DFT results

## tetragonal dimanganese boride
DFT-r2SCAN results
lattice constant a: 5.097 Å
lattice constant c: 4.229 Å
measured: a = 5.148, c = 4.208 Å (CuAl2 type, X-ray diffraction)

## Pr2Te4O11 in C2/c, No. 15
RPBE results
lattice constant a: 13.113 Å
lattice constant b: 5.334 Å
lattice constant c: 18.179 Å
cell angle β: 98.11 degrees